Calculated properties

crystal	symmetry	theory	remark	highest optical phonon frequency at Γ [cm^-1]
Mg3CuNi2In3	P-62m	MACE-MPA-0 (machine-learned potential)	without LO-TO splitting	252